Computed values

When the gas-phase reaction Sc(OMe)3 + H2O → Sc(OH)(OMe)2 + MeOH is calculated with transition-state theory on ωB97M-V//PBE0-D3(BJ) (remark: not checked against measurements; the saddle lies below the separated products; the reactants first form a complex; the barrier from the reactants' complex may be much higher), the log10 of the rate per molecule in s⁻¹ at a co-reactant partial pressure of 100 Pa and 400 °C is 6.8.
We ran r2SCAN+rVV10 on the reaction O-SiMe2(NMe2)* + H → O-SiMe2(NMeCH2)* + H2 (hydrogen abstraction by a radical; following O-H* + SiMe2(NMe2)2 → O-SiMe2(NMe2)* + HNMe2; the grafted Si is bonded to one O of the surface) on α-cristobalite SiO₂(101) surface with a single-silanol density of 4.9 nm⁻² (1.63 nm² supercell) (remark: not checked against measurements) and found that its activation energy from the adsorbed state is 0.06 eV, its transition-state energy relative to the separated reactants is 0.01 eV, its energy barrier of the reverse surface reaction, from adsorbed products is 0.50 eV and its overall reaction barrier, maximum energy rise from any state to a subsequent state, including product desorption is 0.06 eV.
We ran transition-state theory on ωB97M-V//r2SCAN+rVV10 on the reaction [C2H3O2]* + Mo(cht)(CO)3 → [C2H3O2]Mo(cht)(CO)2* + CO (Mo(cht)(CO)3 = tricarbonyl(cycloheptatriene)molybdenum) at a full inhibitor layer of acetic acid (bound by AcOH + OH* → C2H3O2* + H2O; 5.4 per nm²) on a-Al₂O₃ with a surface OH coverage of 7.2 per nm² (10 Pa gas pressure, 1.11 nm² cell) (remark: not checked against measurements; an unconfirmed saddle; one patch of a glass that a learned potential made; the reference layer relaxed to a lower form; the slab has a lower form; with estimated vibrations) and found that its activation energy for reaction out of the adsorbed state from the Arrhenius equation at 250 °C is 1.72 eV, its log10 of the forward rate constant from the adsorbed state (s⁻¹) at 250 °C is -3.2, its log10(k_−1/s⁻¹) for the reverse step at 250 °C is 6.3 and its log10 of the reactive uptake coefficient at 250 °C is -14.5.
We ran HSE06 ΔSCF on r2SCAN+rVV10 geometries on a C atom (in C6H18HfN3; bonded to 3 H and N; C-N 1.47 Å) of the adsorbed product of the step O-H* + Hf(NMe2)4 → O-Hf(NMe2)3* + HNMe2 on amorphous InGaZnO4 with 6.9 OH per nm² (coverage 0.86 per nm²) (remark: not checked against measurements; one small patch, and a learned potential made the glass; the surface is metastable, as it has a lower form; the product may have lower forms) and found that its C 1s binding energy shift relative to C bonded to 3 H and one N in gas-phase TDMAH is -0.14 eV.
When ion-pair production in the gas phase (e + CH₃CF₂CH₃ → CH₃CFCH₃⁺ + F⁻ + e) (parent molecule: 2,2-difluoropropane) is calculated with B2GP-PLYP-D3(BJ)//ωB97X-D3(BJ) (remark: not checked against measurements), the 0 K thermochemical threshold energy is 8.84 eV.
We ran HSE06 + transition-state theory with a kT/h prefactor on oxygen vacancy near the Al₂O₃/GaN(0001) interface (0.8 Å into the amorphous Al2O3 from interface 1, the Ga face, (0001), of GaN against Al2O3, total charge +1, reaction: H in the O vacancy → the vacancy + H on a nearby anion) (remark: one path at one site in one model; not checked against measurements) and found that its log10 of the ZPE-corrected forward rate constant in s⁻¹ at 125 °C is -16.9 and its log10 of the ZPE-corrected forward rate constant in s⁻¹ at 400 °C is -4.5.
We ran r2SCAN on r2SCAN+rVV10 geometries on a surface Ru atom (bonded to H and 9 Ru; 1.2 Å below the adsorbate-free surface's top heavy atom; one of 3 alike) beside intact adsorbed AlEt3 on (2×2)-O_hcp/Ru(0001) at θ_O = 0.25 (at a coverage of 0.99/nm²) and found that its ground-state QTAIM charge of Ru is 0.03 e and its Bader charge of Ru with the core hole (hole charge included) is -0.26 e.
When aluminum at the coincidence interface of rhodium (111) with silicon-terminated 3C-SiC(111) (solute coverage 1 atom per 0.75 nm², 4:3 coincidence cell, 30° rotation, SiC strained 0.7% and 0.7%) is calculated with PBEsol (remark: the same calculation in r2SCAN missed its lab check; an idealized interface, with no sites tried inside the SiC; the conductor would break within itself first; includes a transfer of charge that parted faces wouldn't have), the Rice-Wang embrittlement energy per solute atom, signed negative for embrittlers and positive for cohesion enhancers, solute ending up on the SiC fracture surface is 0.43 eV.